Calculations on AgCuAl2S4 (I-42m) with DFT (r2SCAN) yield a lattice constant a of 5.307 Å and a lattice constant c of 11.19 Å.
Calculations on neutral V_{Se} (site 2 of 6) in TaW3S2Se6 (P3m1, No. 156) (cell size N_atoms = 36) with GFN1-xTB (tight binding) (remark: doubtful: the average over energy may be far from the value at the Fermi level itself, and can even change the other way) yield a density of states within about 0.4 eV of the Fermi level of 0.350 states/eV per atom.
With DFT (r2SCAN), we obtain for BaSrIr2 (Pmc21) a density of states within about 0.4 eV of the Fermi level of 0.492 states/eV per atom and an energy of mixing from BaIr and SrIr in the Pnma structure of 7.284 meV/atom.
With DFT (PBEsol), we obtain for neutral V_{Y} (site 2 of 3) in Mg4Y5Ag (P4/mmm, No. 123) (cell size N_atoms = 40) a density of states within about 0.4 eV of the Fermi level of 1.048 states/eV per atom.
Calculations on neutral V_{S} (site 3 of 3) in ordered ZnS0.5Se0.5 (P1, No. 1) (36-atom simulation cell, with respect to the elemental phases) with PET-OMat-S (machine-learned potential) yield a formation energy of 3.57 eV.
Calculations on Ca2Cu3Zn (10-10) (P63/mmc, No. 194) (4.6 Å thick) with r2SCAN+rVV10 yield a computed band gap of 0.00 eV.
Calculations on a neutral La interstitial in Mg2LaZn4 (I4/mmm) (28-atom cell) with HISS yield a density of states within about 0.4 eV of the Fermi level of 0.366 states/eV per atom.
With DFT (PBEsol), we obtain for Zn_{Al} (next to 6 Al and 6 Co) in Co2NiAl (R3m, No. 160) (with 25% zinc) a density of states within about 0.4 eV of the Fermi level of 1.021 states/eV per atom, a spin polarisation near the Fermi level of -45.80 %, a net spin moment of the cell of 12.78 μB and a largest spin moment on one atom of 1.719 μB.